BaGe₂O₅ in C2/m, monoclinic
functional: DFT-r2SCAN
average distance from the Ge site to its first coordination shell: 1.963 angstrom

Ge₂H₂Cl₄ in P2₁/c, monoclinic
functional: HSE06+D3
average distance from the Ge site to its first coordination shell: 1.518 angstrom

Mg₂Ge₃ in C2/m, monoclinic
functional: DFT-r2SCAN
average distance from the Ge site to its first coordination shell: 2.840 angstrom

Sr4Mg4SnGe3 in Pm
functional: DFT-r2SCAN
average distance from the Ge site to its first coordination shell: 3.089 angstrom

Ge2ZrSnO6 in Pm
functional: DFT-PBEsol
average distance from the Ge site to its first coordination shell: 1.902 angstrom

Ge₂Sn₂TeSSe₂ in Cm, monoclinic
functional: rev-vdW-DF2
average distance from the Ge site to its first coordination shell: 2.777 angstrom